DFT results

When monoclinic Pu3LaCs2O12 (space group C2/m) is calculated with r2SCAN+U, the E_hull is 24 meV per atom and the ρ_calc is 6.72 g/cm³.
We ran r2SCAN on rhombohedral Ni6V (space group R-3m) and found that its bare conduction-electron plasma energy Ep is 2.86 eV, its smallest eigenvalue of the unscreened plasma frequency tensor is 2.55 eV, its −Re(ε)/Im(ε) at a wavelength of 633 nm is 0.74, its solar absorptance αs (opaque) is 28 %, its daylight transmittance of a 10 nm film is 18 % and its hyperbolic bandwidth is 0.00 eV.
When tetragonal BiMnNa (space group P4/nmm) is calculated with HSE06, the calculated band gap Eg is 1.11 eV.
We ran r2SCAN+rVV10 on orthorhombic Ag2LaSb2 (space group Cmcm) and found that its ε2 at 3 eV excluding the intraband (Drude) term is 14 and its ε2 at 5 eV excluding the intraband (Drude) term is 7.3.
When monoclinic K2PtC2O6 (space group C2/m) is calculated with r2SCAN, the electron effective mass along the b axis is 0.33 m_e and the electron effective mass along c is 2.9 m_e.
We ran r2SCAN+rVV10 on monoclinic CeTl2Br2Cl4 (space group C2/m) and found that its shortest Ce–Cl bond length is 2.62 Å, its shortest Ce–Br bond length is 2.77 Å and its shortest Tl–Cl bond length is 3.25 Å.
We ran r2SCAN+rVV10 on orthorhombic SiH2S (space group Pmmn) and found that its shortest Si–H bond length is 1.48 Å and its shortest Si–S bond length is 2.14 Å.
When monoclinic difluorobenzene (C6H4F2) (space group P21/c) is calculated with r2SCAN + spin-orbit coupling, the VB spin splitting is 0.00 meV, the valence-band spin-splitting constant is 0.00 eV Å, the conduction-band spin splitting is 0.00 meV and the spin-splitting coefficient αCB is 0.00 eV Å.